DFT results

gas-phase reaction RhCp(CO)(PMe3) → RhCp(CO) + PMe3 by ωB97M(2)//PBE0-D3(BJ) (remark: not checked against measurements; a ground state's spin is unsure) -> bond dissociation enthalpy, ΔH_298 267.9 kJ/mol
vacancy-compensated, anion-doped Pca2₁ ZrO<sub>2</sub> with N on 6.25% of anion sites and 3.12% of O sites empty, stress: 0, cell: Zr<sub>32</sub>O<sub>58</sub>N<sub>4</sub>, polarization switching: homogeneous, path: via tetragonal by HSE06 on r2SCAN+rVV10 geometries (remark: not checked against measurements; the polar phase is strongly distorted; a more distorted form of the stress-free polar phase is lower; the reversed state isn't stable) -> barrier height to the tetragonal (t) phase 12.2 meV per formula unit
Al_Ga-H complex near the a-HfO<sub>2</sub>/a-InGa<sub>3</sub>Zn<sub>2</sub>O<sub>8</sub> interface, distance from interface 1 into the amorphous InGa<sub>3</sub>Zn<sub>2</sub>O<sub>8</sub>: 3.0 Å by HSE06 (remark: one site in one model) -> net spin magnetic moment in charge state +1 0.00 μB
a-InGaZnO (In:Ga:Zn = 4:1:1), Zn atom (neighbours O at 1.92, 1.98 and 2.06 Å; H at 1.74 Å; nearest metal Zn at 2.74 Å; 1.74 Å from the defect) at interstitial H (charge -1; as H on metal; nearest metals Zn at 1.7 Å, In at 2.3 Å, In at 2.4 Å, In at 2.5 Å and In at 3.0 Å) by HSE06 ΔSCF on r2SCAN geometries (remark: not checked against measurements; a learned potential made the glass; usually not the lowest form at this charge; includes a lasting rearrangement of the glass; without the cell's charged background, about 0.2 eV higher per unit of positive charge) -> Zn 2p core-level binding energy shift relative to the Zn average in the defect-free film 0.05 eV
clean α-Al<sub>2</sub>O<sub>3</sub>(0001) surface, band of the C-H stretch of CH3 bonded to Si (one mode per cell) at the reacting site after the step SiMe3(NMe2) → SiMe3* + NMe2*, 1.4 nm² per periodic cell by rev-vdW-DF2 (remark: the product may have lower forms) -> mean length of the bonds involved in the stretch 1.101 Å
freestanding (100)-oriented film of rocksalt MgO (Fm-3m, 8 cation layers thick), clean surface by r2SCAN on r2SCAN+rVV10 geometries (remark: not checked against measurements) -> surface energy γ (mean of both faces) 1.10 J/m2, energy relative to the bulk rock salt (Fm-3m) phase 150.0 meV per cation, magnitude of the vacuum-level step across the film 0.00 eV
W(110) (clean surface), reaction SiH3(NiPr2) → SiH2(NiPr2)* + H* (SiH3(NiPr2) = (diisopropylamino)silane) at a full inhibitor layer of (dimethylamino)trimethylsilane (bound by SiMe3(NMe2) → SiC5H14N* + ½ H2; 2.0 per nm²), less one molecule per cell,, surface cell area 1.48 nm², p = 10 Pa by transition-state theory on r2SCAN+rVV10 (remark: not checked against measurements; with estimated vibrations) -> Arrhenius activation energy of the reaction from the adsorbed state at 250 °C 0.05 eV, log10 of the pre-exponential factor for the reaction from the adsorbed state in s⁻¹ at 250 °C 13.1, decadic logarithm of the rate coefficient in s⁻¹ for reaction out of the adsorbed state at 250 °C 12.6, log10 of the back-reaction rate constant in s⁻¹ at 250 °C 9.0, log10 of the reaction probability per impingement at T = 250 °C 0.0
amorphous SiO<sub>2</sub> with one OH group per six Si atoms (Si<sub>36</sub>O<sub>75</sub>H<sub>6</sub> model), reaction Si-O + H2 → Si-H + H-O of one molecule with one Si-O bond, at the saddle point, for one site chosen for a low-lying TS (bond length 1.63 Å, attacked Si neighbors: 4 O, leaving O neighbors: 2 Si, Si–O–Si angle: 138°) by r2SCAN+rVV10 (remark: the glass is a bond-switching model) -> QTAIM charge of the attacked Si center 3.22 e, leaving O Bader charge -1.54 e, Bader charge on the attacking H atom of the molecule -0.48 e, net Bader charge on the transferring H 0.44 e
gas-phase MoO<sub>2</sub>H fragmenting into MoO<sub>2</sub> and atomic hydrogen by ωB97M-V//ωB97X-D3(BJ) (remark: not checked against measurements) -> bond cleavage energy at 0 K 3.03 eV
monoclinic (P21/c) Hf0.5Zr0.5O2 with Zn on 9.38% of the cation sites and compensating vacancies on 4.69% of the O sites, stress-free, one quasi-random Zr15Hf14Zn3O61 cell by HSE06 (remark: not checked against measurements) -> calculated E<sub>gap</sub> (counting any defect levels) 5.26 eV
Ag_Si in CoSi<sub>2</sub>(111) (Si termination, depth 6.1 Å) by r2SCAN+rVV10 on rescaled rev-vdW-DF2 geometries (remark: the same calculation in rev-vdW-DF2 missed its lab check on pure metals; the thin clean slab is slightly more stable with its upper planes slid) -> substitution energy of Ag for Si relative to bulk Ag and bulk Si 2.55 eV
a 4-layer stack of H-MoTe2 in AbA BcB CbC BaB stacking, sites lettered from the bottom, anions in capitals by rev-vdW-DF2 (remark: not checked against measurements) -> fixed lattice constant (a = a<sub>monolayer</sub>) 3.523 Å, layer-layer binding energy per vdW interface 23.20 meV/Å^2, electrostatic potential difference (vacuum above minus vacuum below) -116.6 mV, out-of-plane 2D polarization (positive upward) -1.032 pC/m
AlN(0001) surface with 3/4 of the topmost Al atoms terminated by NH<sub>2</sub> and the remaining 1/4 by NH<sub>3</sub>, C atom (in C4HF5; bonded to H and 2 C) of reacted hexafluorobutadiene (split into C4HF5 (with H from the slab, on N) and F (with no bond to the surface)), at a coverage of 1.00/nm² by r2SCAN+rVV10 (remark: the slab has an unscreened polarization field; other products may be lower) -> C–H bond length 1.08 Å, lower end of the C–C bond-length range 1.32 Å, C-C bond length (max) 1.51 Å, vertical distance above the highest heavy atom of the adsorbate-free surface 2.3 Å
Pt in place of one Si atom in the top plane of the Si-terminated hexagonal MoSi2(10-11) surface by rev-vdW-DF2 (remark: this method missed its lab check on pure metals) -> substitution energy of Pt for Si relative to bulk Pt and bulk Si 0.63 eV, energy change on moving the impurity to this site from an equivalent site 4.5 Å below the surface -0.62 eV
a-SiO<sub>2</sub> functionalized with OH at 4.1 groups/nm², C atom (in C3H8ClOSi; bonded to 2 H, C and Si) of the adsorbed product of the step O-Si(nPr)Cl2* + H2O → O-Si(nPr)Cl(OH)* + HCl (earlier: Si(nPr)Cl3 binds at O-H and loses Cl as HCl), at a coverage of 0.69/nm² by r2SCAN on r2SCAN+rVV10 geometries (remark: one small patch, and a learned potential made the glass; the surface is metastable, as it has a lower form; the product may have lower forms) -> atoms-in-molecules (AIM) charge on C in the ground state -0.73 e, Bader atomic charge q(C) in the core-hole final state, hole charge counted -1.42 e, Bader electrons gained by the adsorbate upon core-hole creation (overestimates the charge transfer) 0.07
RhAl (rhodium aluminide) (Pm-3m), free-standing (110) nanofilm (thickness 1.47 nm), 7-atomic-layer-thick film by RPBE on rescaled r2SCAN geometries (remark: this method missed its lab check on elements' work functions) -> work function 4.74 eV
Cu (copper) (Fm-3m), one oxygen atom captured by a single vacancy by r2SCAN+rVV10 on rescaled r2SCAN geometries (remark: not checked against measurements) -> base-10 logarithm of the number of vacancies per host atom needed to bind half of the oxygen atoms at 100 °C -14.8, base-10 logarithm of the number of vacancies per host atom needed to bind half of the oxygen atoms at 400 °C -8.8, base-10 logarithm of the number of vacancies per host atom needed to bind half of the oxygen atoms at 800 °C -6.0
Ia-3 phase of In<sub>2</sub>O<sub>3</sub> in which niobium substitutes for 6.25% of the indium atoms (1.9×10²¹ dopants per cm³), r2SCAN cell dimensions of the dopant-free crystal, periodic neutral dopants on 6-coordinate sites with O ligands, local point group 2, spin-orbit effects excluded by r2SCAN (remark: the same calculation in HSE06 missed its lab check; another form is close in energy, and other methods may prefer it) -> calculated doped-minus-undoped band gap difference using the host-like band edges 0.216 eV
YNi4Si (Cmmm), with the a axis shorter than b by r2SCAN + spin-orbit coupling + Boltzmann transport (remark: the same calculation in r2SCAN missed its lab check) -> a-axis phonon-limited resistivity at 373 K 25.2 μΩ·cm, ρ<sub>ph</sub> along the b axis at 373 K 15.6 μΩ·cm, electron-phonon resistivity at 373 K along [001] 19.8 μΩ·cm, phonon-limited electrical resistivity at 373 K, averaged over directions 19.4 μΩ·cm
OSiO(ads) → SiO(ads) + O(ads) on the Rh(211) surface by harmonic transition-state theory on RPBE//rev-vdW-DF2 -> log10 of the forward rate coefficient in s⁻¹ at 200 °C -2.2, log10 of the forward rate coefficient in s⁻¹ at 300 °C 0.5, log10 of the forward rate coefficient in s⁻¹ at 400 °C 2.4, base-10 logarithm of the per-site reverse rate constant in s⁻¹ at 300 °C and unit coverages 1.7
adsorbed CH layer on N-terminated ε-phase TaN(10-11), slab cell with a surface area of 1.12 nm² by r2SCAN+rVV10//rev-vdW-DF2 (remark: not checked against measurements; the surface itself rearranges) -> E<sub>form</sub> per adsorbate (mean, 11.6 nm⁻², reference states CH<sub>4</sub>(g), H<sub>2</sub>(g)) 2.00 eV
a-InGaZnO (In:Ga:Zn = 2:1:2), O atom (neighbours Ga at 1.80 Å (which has 4 O), Zn at 2.04 Å (5 O), In at 2.07 Å (6 O); 2.8 Å from the defect) at interstitial H (charge -1; as H on metal; nearest metals Zn at 1.7 Å, In at 1.8 Å, In at 2.4 Å, In at 3.1 Å and Zn at 3.6 Å) by r2SCAN (remark: such values missed their lab check; a learned potential made the glass; usually not the lowest form at this charge) -> ¹⁷O QCC (C_Q) -4.14 MHz, asymmetry parameter of the nuclear quadrupole interaction 0.65
Mo(110) (clean surface), reaction Hf(NMe2)4 → Hf(NMe2)3* + NMe2* (Hf(NMe2)4 = tetrakis(dimethylamido)hafnium) at a full inhibitor layer of 3-hexyne (bound by hexyne → C6H9* + ½ H2; 3.3 per nm²), surface cell area 1.54 nm², p = 10 Pa by transition-state theory on rev-vdW-DF2//r2SCAN+rVV10 (remark: not checked against measurements; a structure isn't fully relaxed; from a constrained structure, not a true saddle; with estimated vibrations) -> decadic logarithm of the rate coefficient in s⁻¹ for reaction out of the adsorbed state at 250 °C -24.2
the Σ17 (223)[1-10] symmetric tilt grain boundary in bcc Nb by r2SCAN + Landauer transport (remark: this method missed its lab check; may not be converged) -> areal resistance 0.528 fΩ m², mean electron reflectance 49.8 %, G/A (Landauer) 0.9423 ×10¹⁵ S/m²
the coincidence interface of Si-terminated NiSi2(111) with O-terminated α-quartz SiO2(0001), matched at 7:4 surface cells, rotated by 19.1°, SiO2 strained by 2.4% and 2.4% by RPBE (remark: the same calculation in r2SCAN missed its lab check; an idealized interface; a lower structure may exist; the partner has distorted; the bare oxygen-rich face may have a lower form) -> work of adhesion, W<sub>ad</sub> 4.09 J/m2, interfacial work of separation, each face keeping its own interfacial atoms 4.60 J/m2
gaseous CrCl⁺, quintet, cation of: chromium monochloride by ωB97X-D3(BJ) -> q<sub>Hirshfeld</sub>(Cr) 1.12 e, q<sub>Hirshfeld</sub>(Cl) -0.12 e, Hirshfeld spin density on Cr 3.92, Hirshfeld spin density on Cl 0.08
Al<sub>2</sub>BLaRu<sub>2</sub> (P4/mmm), cell and coordinates from the r²SCAN meta-GGA by HSE06 -> Fermi velocity averaged over the Fermi surface 5.56 ×10⁵ m/s
clean (-111) face of HfO<sub>2</sub> in the monoclinic phase, Cl atom (bonded to 3 Hf of the surface) of the adsorbed product of the step HfCl3* → HfCl2* + Cl* (earlier: HfCl4 dissociates at its bond to Cl), at a coverage of 0.76/nm² by HSE06 ΔSCF on r2SCAN+rVV10 geometries (remark: its lab check passed, but had no case like this; the product may have lower forms) -> Cl 2p3/2 BE (vs. E<sub>vac</sub> of the adsorbate-free surface, one-point calibration to experiment) 203.78 eV
the reaction Mo(NH)Br3* + H* → Mo(NH)Br2* + HBr* on Mo/N-terminated β-Mo2N(001) by optB88-vdW//rev-vdW-DF2 (remark: this method puts whole depositions too far uphill; the program warned about an electronic state) -> surface reaction energy ΔE, each adsorbate in its own cell 2.14 eV
beta-trisilicon tetranitride, Ge replacing N (Ge<sub>N</sub>), N site with 3 Si ligands, mean bond length 1.74 Å, net spin moment 0 μB when the charge is +3 and 1 μB when it is +2, metastable geometry at charge +2 by HSE06 (remark: it has rearranged away from the named sites; one charge is never the lowest (negative U); such energies were too low in their lab check) -> vertical emission energy for radiative electron capture at charge state +3 3.41 eV, optical ionization energy (vertical) for electron detrapping from charge +2 5.76 eV, vertical optical ionization energy, hole to the valence band, initial charge state +3 2.36 eV
the reaction Co(C2H4)* → Co* + C2H4* on Co(0001) by optB88-vdW//rev-vdW-DF2 (remark: this method puts whole depositions too far uphill) -> surface reaction energy ΔE, each adsorbate in its own cell 0.17 eV
aqueous [Cu(C2O4)(H2O)4], octahedral, doublet, ligand bound by 2 carboxyl O; ligand, in any protonation state: oxalate by ωB97M-V/SMD//B3LYP-D4 with no outer waters -> orbital energy of the HOMO -9.841 eV, energy of the lowest unoccupied molecular orbital (which may be diffuse) -0.438 eV, continuum solvation energy -321.8 kJ/mol, dipole moment μ 28.12 D